Simulation summary

crystal & system & method & remark & quadrupole coupling C_Q of ⁶⁷Zn [MHz] \\
\hline
amorphous InGaZnO4 (cooled at 3 K/ps) & Zn atom (bonded to 4 O; 3.57 Å from the defect) at an O vacancy (charge 0; the missing O was bonded to 2 In and 1 Zn; nearest metals Zn at 1.6 Å, In at 1.9 Å, In at 1.9 Å, Ga at 3.3 Å and Zn at 3.6 Å) & LAK on r2SCAN geometries & such values missed their lab check; a learned potential made the glass & -23.9 \\